| compound | space group | case | functional | remark | result | measured |
|---|---|---|---|---|---|---|
| NiTiZrSi3 | Amm2 | (010) surface, 5.6 Å film | RPBE | - | average DOS within approximately ±0.2 eV of the Fermi level 1.014 states/eV per atom | - |
| Zr2Hf2S4Te3Se | - | ultrathin sheet | DFT-PBEsol | - | E_form -1.26 eV atom⁻¹ | - |
| cubic AlSb | - | - | rSCAN | doubtful: it includes the strain energy of another functional's geometry | E_form -0.29 eV atom⁻¹ | formation enthalpy -50.2 kJ/mol (zincblende, 300 K) |
| ZnHgMg2Te4 | R3m | (11-20) surface, 6.9 Å film | RPBE | - | electron affinity χ 3.35 eV | - |
| luzonite-type Ga3InP4 | P-43m | - | AM05 | - | excess enthalpy over a mechanical mixture of F-43m GaP and F-43m InP 21.53 meV/atom | - |
| Ga2In2AsP3 | R3m | neutral indium vacancy defect (VIn) (next to 1 As and 3 P), 32-atom cell | DFT-PBE | - | average nearest-neighbor outward relaxation at the defect site -0.282 angstrom; greatest distance moved by any host atom 0.383 angstrom | - |
| BiAgS2 | R-3m | (11-20) surface, 8.0 Å film | DFT-PBEsol | - | VBM depth below vacuum 4.70 eV | - |
| MoHfO5 | Cm | (010) surface, 5.7 Å film | DFT-PBEsol | - | electron affinity χ 4.57 eV | - |
| BAs | P63/mmc | - | MACE-MPA-0 (machine-learned potential) | doubtful: it includes the strain energy of another functional's geometry | E_form 0.44 eV atom⁻¹ | - |
| Ni2AgSn | Fm-3m | - | DFT-PBEsol | - | unit-cell parameter a 6.087 angstrom; ρ_calc 10.13 g/cm³; average distance from each atom to its closest neighbor 2.636 angstrom; minimum atomic pair distance r_min 2.636 angstrom | - |
| CuPt-ordered In2PAs | R3m | (11-20) surface, 8.4 Å film | DFT (LDA) | doubtful: it includes the strain energy of another functional's geometry | surface energy per unit area 0.70 J/m^2 | - |
| TiHfS2Se2 | P-3m1 | - | PBE+D3(BJ) | - | average DOS within approximately ±0.4 eV of the Fermi level 0.248 states/eV per atom | - |